Mg$_8$In$_2$Sn in C2/m / r2SCAN / plasma frequency 6.44 eV / rms Fermi velocity 9.76 ×10⁵ m/s / resistivity times mean free path 12.1 ×10⁻¹⁶ Ω m² / lowest plasma frequency 6.34 eV / highest plasma frequency 6.60 eV / resistivity times mean free path along best axis 11.8 ×10⁻¹⁶ Ω m²